formula	symmetry	system	functional	remark	result
gas-phase ion-pair formation e⁻ + n-C3F7OCF=CF2 → n-C3F7⁺ + CF2CFO⁻ + e⁻	-	parent molecule: perfluoro(propyl vinyl ether)	r²SCAN-D4//ωB97X-D3(BJ)	not checked against measurements	reaction threshold energy from thermochemistry at 0 K 9.04 eV
wurtzite GaN	P63mc	interstitial Ag, net spin 1 μB at charge +2 and 0 μB at charge +1	HISS	such values missed their lab check	relaxation energy in charge state +2, from the equilibrium geometry of charge state +1 0.56 eV; Huang–Rhys factor in charge state +2, starting from the geometry of charge state +1 16; ħΩ (charge +2, +2/+1 configuration coordinate) 29 meV; relaxation energy in charge state +1, from the equilibrium geometry of charge state +2 0.60 eV; Huang–Rhys factor in charge state +1, starting from the geometry of charge state +2 16; ħΩ (charge +1, +2/+1 configuration coordinate) 31 meV
diamond cubic Si	Fd-3m	vacancy of Si next to interstitial Cl, net spin 0 μB at charge +1 and 1 μB at charge 0	HSE06	may be a broken-symmetry spin state; such values missed their lab check	relaxation energy in charge state +1, from the equilibrium geometry of charge state 0 0.17 eV; Huang–Rhys factor in charge state +1, starting from the geometry of charge state 0 9.4; ħΩ (charge +1, +1/0 configuration coordinate) 18 meV; relaxation energy in charge state 0, from the equilibrium geometry of charge state +1 0.10 eV; Huang–Rhys factor in charge state 0, starting from the geometry of charge state +1 5.4; ħΩ (charge 0, +1/0 configuration coordinate) 18 meV
H-doped bcc Mo Σ75 (3 -4 0)/(2 -11 10) 52.2° asymmetric GB	-	lowest-energy configuration from the search, coverage 1.34 nm⁻²	PBEsol + Landauer transport	the same calculation in r2SCAN missed its lab check on pure metals' clean boundaries	solute-induced increase in specific grain boundary resistance 0.012 fΩ m²; specific resistance 0.918 fΩ m²; R̄ (incident from (3 -4 0) grain) 53.1 %; R̄ (incident from (2 -11 10) grain) 52.4 %; Landauer conductance divided by cross-sectional area 0.5745 ×10¹⁵ S/m²